DFT results

Compound; Space group; System; Theory; Result
Nb₄ZnAlC₂; P-6m2; -; DFT (r2SCAN); "lattice constant a 3.129 angstrom; length of lattice vector c 13.76 angstrom"
Sn4Si3Ge5; Cm; Ga substituting for Sn (site 2 of 4), 25% Ga; DFT (LDA); mean density of states in a window of roughly ±0.4 eV centred on E_F 0.186 states/eV per atom